Simulation summary

Compound & Symmetry & Functional & Formation enthalpy [eV per atom] & experiment \\
\hline
SrCd2Sb2 & P-3m1 & DFT-r2SCAN & -0.65 & - \\
CsPCl$_6$ & R-3m, no. 166 & r²SCAN+rVV10 & -1.18 & - \\
LiPb$_2$ & I4$_1$/amd, no. 141 & DFT-r2SCAN & -0.18 & - \\
Ag$_2$MgHfS$_4$ & P2/m, no. 10 & r²SCAN+rVV10 & -1.09 & - \\
Hf$_5$Si$_3$N & P6$_3$/mcm, no. 193 & r²SCAN+rVV10 & -1.14 & - \\
Sn$_2$SiO$_4$ & Cmcm, no. 63 & r²SCAN+rVV10 & -2.09 & - \\
NH$_4$F & P6$_3$mc, no. 186 & r²SCAN+rVV10 & -0.95 & formation enthalpy -464 kJ/mol (solid, 298 K) \\
Na$_2$CuSbCl$_6$ & R3, no. 146 & r²SCAN+rVV10 & -1.39 & - \\
Tl$_2$Ba$_3$N$_4$ & Pnna, no. 52 & DFT-r2SCAN & -0.09 & - \\
NaLi2NbSe4 & C2 & r²SCAN+rVV10 & -1.15 & - \\
half-Heusler LiAuSb & - & DFT-r2SCAN & -0.50 & - \\
ordered Hf$_{1.5}$Ti$_{0.5}$NCl$_2$ & Pm, no. 6 & r²SCAN+rVV10 & -1.91 & - \\
KNaLuF$_5$ & C2/m, no. 12 & r²SCAN+rVV10 & -3.71 & - \\
LaAuSi & I4$_1$md, no. 109 & DFT-r2SCAN & -0.92 & - \\
Y$_2$Ti$_2$O$_7$ & P2$_1$, no. 4 & PBE0 & -3.53 & Y2Ti2O7 (Fd-3m): formation enthalpy -3874 kJ/mol (298 K) \\
1T-TiS2 & P-3m1 & optB86b-vdW & -1.40 & formation enthalpy -400.8 kJ/mol (298.15 K) \\